the gas-phase dissociative ionization e⁻ + CoCl2(NHMe2) → CoCl2 + HNMe2⁺ + 2 e⁻ | ωB97M-V//ωB97X-D3(BJ) (remark: not checked against measurements) | thermochemical threshold energy at 0 K: 9.48 eV
the gas-phase dissociative electron attachment e⁻ + SiMe(NHMe) → Si(NHMe) + CH3⁻ | CCSD(T)//ωB97X-D3(BJ) (remark: not checked against measurements) | thermochemical threshold energy at 0 K: 3.04 eV
dissociative ionization of gas-phase In(O)H by electron impact to give InH⁺ + O + 2e⁻ | r2SCAN-D4//ωB97X-D3(BJ) (remark: not checked against measurements) | thermochemical threshold energy at 0 K: 11.46 eV
HSCH$_2$CH$_2$S⁻ formation by electron attachment to gas-phase HSCH$_2$CH$_2$SH with loss of a neutral hydrogen atom, parent molecule: 1,2-ethanedithiol | B2GP-PLYP-D3(BJ)//ωB97X-D3(BJ) (remark: not checked against measurements) | thermochemical threshold energy at 0 K: 1.33 eV
gas-phase dissociative ionization e⁻ + SiCl(OEt) → SiCl⁺ + OEt + 2 e⁻ | PBE0-D3(BJ)//ωB97X-D3(BJ) (remark: not checked against measurements; a structure keeps a stray imaginary mode) | thermochemical threshold energy at 0 K: 11.99 eV
the gas-phase ion-pair formation e⁻ + MoF(NH2) → MoF⁺ + NH2⁻ + e⁻ | r2SCAN-D4//ωB97X-D3(BJ) (remark: not checked against measurements) | thermochemical threshold energy at 0 K: 11.10 eV
the gas-phase dissociative ionization e⁻ + BMe2(OEt) → BMe2⁺ + OEt + 2 e⁻ | CCSD(T)//ωB97X-D3(BJ) (remark: not checked against measurements; a structure keeps a stray imaginary mode) | thermochemical threshold energy at 0 K: 11.97 eV
gas-phase dissociative electron attachment e⁻ + V(OiPr)3 → V(OiPr)2 + OiPr⁻ | B2GP-PLYP-D3(BJ)//ωB97X-D3(BJ) (remark: not checked against measurements) | thermochemical threshold energy at 0 K: 1.77 eV
electron-induced ion-pair dissociation of gaseous TiF$_4$(PH$_3$) into PH$_3$⁺ and TiF$_4$⁻ | ωB97M-V//ωB97X-D3(BJ) (remark: not checked against measurements) | thermochemical threshold energy at 0 K: 8.26 eV
dissociative ionization of gas-phase FeCl$_2$(CO)$_3$ by electron impact to give FeCl(CO)$_3$⁺ + Cl + 2e⁻ | ωB97M-V//ωB97X-D3(BJ) (remark: not checked against measurements; a ground state's spin is unsure) | thermochemical threshold energy at 0 K: 10.54 eV
reaction Si(CF$_3$)F(g) + e⁻ → SiF(g) + CF$_3$⁻(g) | PBE0-D3(BJ)//ωB97X-D3(BJ) (remark: not checked against measurements) | thermochemical threshold energy at 0 K: 1.32 eV
gas-phase dissociative electron attachment e⁻ + AlMe2(SMe) → AlMe(SMe) + CH3⁻ | B2GP-PLYP-D3(BJ)//ωB97X-D3(BJ) (remark: not checked against measurements) | thermochemical threshold energy at 0 K: 3.45 eV
HfOI⁻ formation by electron attachment to gas-phase HfOI$_2$ with loss of a neutral iodine atom | B2GP-PLYP-D3(BJ)//ωB97X-D3(BJ) (remark: not checked against measurements) | thermochemical threshold energy at 0 K: 1.71 eV
the gas-phase dissociative ionization e⁻ + ZrCl3(OPh) → ZrCl3⁺ + OPh + 2 e⁻ | B2GP-PLYP-D3(BJ)//ωB97X-D3(BJ) (remark: not checked against measurements; spin-contaminated) | thermochemical threshold energy at 0 K: 12.36 eV
gas-phase dissociative ionization e⁻ + WCpH → WCp + H⁺ + 2 e⁻ | ωB97M-V//ωB97X-D3(BJ) (remark: not checked against measurements; a ground state's spin is unsure; a structure keeps a stray imaginary mode) | thermochemical threshold energy at 0 K: 17.08 eV
gas-phase dissociative ionization e⁻ + SiF3(OtBu) → SiF3⁺ + OtBu + 2 e⁻ | B2GP-PLYP-D3(BJ)//ωB97X-D3(BJ) (remark: not checked against measurements) | thermochemical threshold energy at 0 K: 14.63 eV
the gas-phase dissociative electron attachment e⁻ + ZnF(NH2) → Zn(NH2) + F⁻ | r2SCAN-D4//ωB97X-D3(BJ) (remark: not checked against measurements) | thermochemical threshold energy at 0 K: 2.05 eV
the gas-phase dissociative ionization e⁻ + RhOF2 → RhOF⁺ + F + 2 e⁻ | PBE0-D3(BJ)//ωB97X-D3(BJ) (remark: not checked against measurements) | thermochemical threshold energy at 0 K: 13.53 eV
dissociative ionization of gas-phase InF$_2$Cl by electron impact to give InF$_2$⁺ + Cl + 2e⁻ | CCSD(T)//ωB97X-D3(BJ) (remark: not checked against measurements) | thermochemical threshold energy at 0 K: 12.63 eV
I⁺ fragment ion production via e⁻ + IrO$_2$I$_2$ → IrO$_2$I + I⁺ + 2e⁻ in the gas phase | PBE0-D3(BJ)//ωB97X-D3(BJ) (remark: not checked against measurements; includes a large, rough spin-orbit shift) | thermochemical threshold energy at 0 K: 11.10 eV
dissociative ionization of gas-phase MgF(OH) by electron impact to give Mg(OH)⁺ + F + 2e⁻ | r2SCAN-D4//ωB97X-D3(BJ) (remark: not checked against measurements) | thermochemical threshold energy at 0 K: 13.39 eV
gas-phase dissociative electron attachment e⁻ + WCp(CO)2(NO) → WCp(CO)(NO)⁻ + CO | r2SCAN-D4//ωB97X-D3(BJ) (remark: not checked against measurements) | thermochemical threshold energy at 0 K: 1.29 eV
gas-phase dissociative electron attachment e⁻ + GaCl2(dmae) → GaCl2 + dmae⁻, dmae: 2-dimethylaminoethoxo | ωB97M-V//ωB97X-D3(BJ) (remark: not checked against measurements) | thermochemical threshold energy at 0 K: 3.03 eV
O⁻ + OsOF⁺ ion-pair channel of gas-phase OsO$_2$F under electron impact | ωB97M-V//ωB97X-D3(BJ) (remark: not checked against measurements; a ground state's spin is unsure; spin-contaminated) | thermochemical threshold energy at 0 K: 13.93 eV